r2SCAN run on amorphous InGaZnO4 (cooled at 3 K/ps), Zn atom (neighbours O at 1.85, 1.87 and 2.00 Å; nearest metal Ga at 3.04 Å; 2.22 Å from the defect) at an O vacancy (charge +2; the missing O was bonded to 1 In, 1 Ga and 2 Zn; nearest metals Zn at 2.2 Å, In at 2.5 Å, Ga at 2.7 Å, Zn at 3.0 Å and In at 3.5 Å) (remark: such values missed their lab check; a learned potential made the glass; includes a lasting rearrangement of the glass) finished: QCC C_Q for Zn-67 = 50.8 MHz, EFG asymmetry parameter η = 0.58